## monoclinic Sn4S3Se2Te3 [Pm], -2.4% uniaxial strain along [010]
PBE+D3(BJ) results
lattice constant a: 6.721 Å
unit-cell parameter b: 3.767 Å
lattice parameter c: 12.48 Å
ρ_calc: 5.840 g/cm³
mean nearest-neighbour distance: 2.729 Å
shortest center-to-vertex distance in the Te coordination polyhedron: 2.908 Å

## cubic CdZnGa4O8 [F-43m]
GFN1-xTB (tight binding) results
remark: without LO-TO splitting
highest phonon wavenumber at q = 0 (without LO–TO splitting): 531 cm-1

## monoclinic In4Ga2P3As3 [Cm], -0.75% uniaxial strain along [001]
HSE06@PBE results
calculated min. direct gap: 0.961 eV

## monoclinic PtPdIr2Si4 [Pm], on the lattice of PtPdNi2Si4
optB86b-vdW results
calculated E_gap: 0.0 eV

## orthorhombic Au2O3 [Fdd2], +0.8% uniaxial strain along [001]
AM05 results
average electron effective mass: 0.95 m_0

## hexagonal Ti6GaBSb [P-6], at 12 GPa
GGA-PBE results
volume per atom: 15 Å³ per atom

## orthorhombic ordered Sr0.5Ca0.5O [Pnma]
MACE-MPA-0 (machine-learned potential) results
volume per atom: 16 Å³ per atom

## rhombohedral CuAuO2 [R-3m], at 6 GPa
LDA results
DOS near EF (about ±0.2 eV): 0.902 states/eV per atom
mean carrier speed at the Fermi energy: 2.745 10⁵ m/s

## YNbInC [P63mc], on the lattice of ScNbInC
GGA-PBE results
mean nearest-neighbour distance: 2.423 Å
avg. NN distance at the Y site (3 neighbors): 2.387 Å

## CoAgCu2 [P4/mmm], at 7.5 GPa
GGA-PBE results
volume per atom: 13 Å³ per atom

## hexagonal YAlO3 [P63/mmc], at 4 GPa
WC results
remark: doubtful: it includes the strain energy of another functional's geometry
enthalpy relative to the R32 phase: -134.4 meV atom⁻¹

## monoclinic ZrSiC2 [Pm]
PET-OMat-S (machine-learned potential) results
arithmetic mean of the Voigt and Reuss shear moduli: 125.4 GPa
Young's modulus (Voigt–Reuss–Hill average): 304.1 GPa

## tetragonal BaSrTi2O6 [P4/mmm]
GGA-PBEsol results
volume per atom: 12 Å³ per atom

## rhombohedral SnSb2Se2Te2 [R3m]
LDA results
volume per atom: 28 Å³ per atom

## tetragonal CuCdS2 [P-4m2]
LDA results
volume per atom: 20 Å³ per atom

## trigonal CaHfS3 [P3m1]
GGA-PBE results
lowest optical phonon frequency at Γ (imaginary shown as negative): 95.94 cm-1